[DFT-LDA] NiAs-type ScTe in P63/mmc (remark: doubtful): Fermi velocity averaged over the Fermi surface = 3.177 10⁵ m/s
[MS-B86bl] AgCu2Al in P4/mmm: density of electronic states g(E) within roughly 0.2 eV on either side of the Fermi level = 0.278 states/eV per atom, Fermi velocity averaged over the Fermi surface = 10.87 10⁵ m/s